amorphous In-Ga-Zn oxide (In:Ga:Zn = 1:2:1), In atom (bonded to 5 O; 3.91 Å from the defect) at an O vacancy holding one H (charge -1; as H on metal; the missing O was bonded to 1 In and 2 Ga; nearest metals In at 1.6 Å, Ga at 1.7 Å, Ga at 2.0 Å, Zn at 3.4 Å and In at 3.8 Å) | r2SCAN (remark: such values missed their lab check, which had only other elements; a learned potential made the glass; metals trap two of the electrons, and in HSE06 such forms are almost never as stable as charge +1) | QCC C_Q for In-115: -281 MHz | electric-field-gradient (EFG) asymmetry η: 0.41
a-InGaZnO (In:Ga:Zn = 3:1:1), In atom (bonded to 5 O; 3.63 Å from the defect) at interstitial H (charge -1; as a hydroxyl; nearest metals In at 2.7 Å, In at 2.7 Å, In at 2.9 Å, In at 3.0 Å and Ga at 3.0 Å) | LAK on r²SCAN geometries (remark: such values missed their lab check, which had only other elements; a learned potential made the glass; metals trap two of the electrons, and in HSE06 such forms are almost never as stable as charge +1) | QCC C_Q for In-115: -222 MHz